First-principles data

Calculations on a shorted capacitor of polar (Pca21) Hf0.5Zr0.5O2 (001) between O-ended IrO2(100) electrodes (8 cation planes thick, ordered alloy, rutile IrO2 strained to fit the film, abrupt single-domain model, polarization counted from cubic fluorite, with 1/2 O added and 1/2 H added for each outermost cation at its top interface, polarized toward the top interface, at the interface that the polarization points toward) with r2SCAN+rVV10 (remark: not checked against measurements; the film reconstructed here) yield an areal density of contacts from the film's Zr to the electrode's O of 5.0 per nm², a shortest length of contacts from the film's Zr to the electrode's O of 2.16 Å, a mean length of contacts from the film's Zr to the electrode's O of 2.37 Å, an areal density of contacts from the film's Hf to the electrode's Ir of 6.3 per nm², a shortest length of contacts from the film's Hf to the electrode's Ir of 2.87 Å and a mean length of contacts from the film's Hf to the electrode's Ir of 3.32 Å.